| Formula | Space group | Case | Method | Calculated E_gap [eV] | lab value |
|---|---|---|---|---|---|
| GaCuNiRh | F-43m | (110) surface plane, slab thickness = 10.2 Å | HISS | 0.00 | - |
| MoNiB2 | Pnma | - | r2SCAN-L | 0.00 | - |
| ordered Si0.5Ge0.3Sn0.2 | Cm | - | r²SCAN | 0.30 | - |
| Al4PdIr2La | R-3m | (10-10) surface plane, slab thickness = 3.7 Å | HISS | 0.00 | - |
| SnAlTi4C2 | P-6m2 | (11-20) surface plane, slab thickness = 6.2 Å | HSE | 0.00 | - |
| AuCo3N | Pm-3m | - | GGA-PBEsol | 0.00 | - |
| YGa3Al2 | P-3m1 | (10-10) surface, 7.8 Å film | MS0 | 0.00 | - |
| trirutile Bi2MgO6 | - | (001) surface plane, slab thickness = 9.8 Å | PBEsol+D3(BJ) | 0.00 | bulk Bi2MgO6 (P42/mnm): optical gap 1.61 eV (diffuse reflectance) |
| ZnCuPt2 | R-3m | - | HSE | 0.00 | - |
| K2CdGeSe4 | - | (100) film, about 8 Å thick (on the ordered crystal's own axes), with S for the outermost Se | HSE | 2.71 | - |
| NiTaGe | Pnma | (001) surface plane, slab thickness = 10.7 Å | r2SCAN+rVV10 | 0.00 | - |
| GaSr2SbP | P2_1/m | (100) surface plane, slab thickness = 7.0 Å | HSE | 0.00 | - |
| CuAsSe2 | - | (100) film, about 8 Å thick (on the ordered crystal's own axes), with Bi for the outermost As | GGA-PBEsol | 0.28 | - |
| SnPd2Ti | - | (100)-oriented film, ~8 Å slab cut parallel to the {110} planes of the tetragonal parent structure | HSE | 0.00 | - |
| CoCrLiIO6 | R3 | - | HSE | 2.60 | - |
| Mo6NbTa5 | Immm | (001) surface plane, slab thickness = 6.8 Å | HSE12s | 0.00 | - |